First-principles data

Q: What does MS-PBEl give for ordered Cd₀.₇₅Hg₀.₂₅Te in Amm2?
A: The energy of mixing from CdTe and HgTe in the P42/mnm structure is 3.975 meV/atom.

Q: What does HSE06 hybrid DFT give for ordered Cd₀.₅Hg₀.₅Te in Pmn2₁ (remark: doubtful: it includes the strain energy of another functional's geometry)?
A: The energy of mixing from CdTe and HgTe in the P42/mnm structure is 1.791 meV/atom.

Task: estimate the MS-PBEl result for ordered Cd₀.₂₅Hg₀.₇₅Te in Amm2.
Answer: energy of mixing from CdTe and HgTe in the P42/mnm structure 4.004 meV/atom